Simulation summary

Compound, Space group, Theory, Remark, "E_mix (ref. Ta5Nb4 and Ti5Nb4, both Fmmm) [meV atom⁻¹]"
Ta2Ti3Nb4, "Fmmm, no. 69", DFT (PBEsol), doubtful: the cell and its end members may not have kept one structure, 25.10
Ta4TiNb4, "Fmmm, no. 69", MS-B86bl, doubtful: it includes the strain energy of another functional's geometry, 8.541